Computed values

MoRu4Co (R3); BEEF-vdW; density of states within about 0.2 eV of the Fermi level 1.292 states/eV per atom
MnPt5 (Cmmm); r²SCAN+rVV10; density of states within about 0.2 eV of the Fermi level 0.798 states/eV per atom; spin polarisation near the Fermi level 20.32 %; largest spin moment on one atom 4.138 μB
Cd4Cu (I4/mmm), lattice fixed to that of Au4Cu; HSE12; density of states within about 0.2 eV of the Fermi level 0.213 states/eV per atom
V5Mo2 (R-3m), lattice fixed to that of Nb5Mo2; hybrid DFT (HSE06); density of states within about 0.2 eV of the Fermi level 0.943 states/eV per atom
CaCdYZn (P4mm), lattice fixed to that of CaMgYZn; SOGGA; density of states within about 0.2 eV of the Fermi level 0.775 states/eV per atom; mean Fermi velocity 3.586 10⁵ m/s
HfTaW2C4 (Cmmm); hybrid DFT (HSE06); density of states within about 0.2 eV of the Fermi level 0.282 states/eV per atom
Fe2Co (P-3m1), +3% isotropic strain within the (0001) plane; r²SCAN+rVV10; density of states within about 0.2 eV of the Fermi level 0.384 states/eV per atom; spin polarisation near the Fermi level -32.26 %; largest spin moment on one atom 2.998 μB
KInGe (P-6m2); r²SCAN+rVV10; density of states within about 0.2 eV of the Fermi level 0.069 states/eV per atom